{"compound": "La2YLuO4Te2", "space_group": "Amm2", "method": "B3PW91", "ΔH_mix relative to LaYO2Te (I4mm) and LaLuO2Te (I4mm) [meV per atom]": -0.107}
{"compound": "NpOSe", "space_group": "P4/nmm", "system": "neutral Np vacancy, 24-atom cell", "method": "HSE06 hybrid DFT", "net μ_spin per cell [μB]": 17.18, "maximum site-projected spin moment [μB]": 2.557}
{"compound": "MgTl2SnS4", "space_group": "I-42m", "system": "Ge substituting for Sn, 1 in 4", "method": "HSE06 hybrid DFT", "cell parameter a [Å]": 7.944, "c [Å]": 6.536, "average distance from the dopant site to its 4 nearest neighbors [Å]": 2.235, "relative variation of the volume per atom [%]": -0.809}
{"compound": "tantalum palladium sulfide (Ta2PdS6)", "space_group": "C2/m, No. 12", "system": "Ge substitutional on S (site 3 of 3), 1 in 18", "method": "r2SCAN+rVV10", "remark": "doubtful: it includes the strain energy of another functional's geometry", "substitution energy [eV]": 2.69}
{"compound": "SnGe2", "space_group": "I41/amd", "system": "(101) surface, 8.2 Å film, hydrogen-capped", "method": "HSE06 hybrid DFT", "theoretical band gap [eV]": 0.81}
{"compound": "HfTi2GeO8", "space_group": "Immm, No. 71", "method": "HISS", "theoretical E_g^dir [eV]": 4.304}
{"compound": "In2NP", "space_group": "P3m1, No. 156", "system": "neutral H interstitial, 36-atom cell, from the pure elements", "method": "WC", "remark": "doubtful: it includes the strain energy of another functional's geometry", "E_f [eV]": -0.30}
{"compound": "ScIn3Si4O14", "space_group": "R-3m", "method": "r2SCAN meta-GGA", "CBM effective mass [mₑ]": 0.36}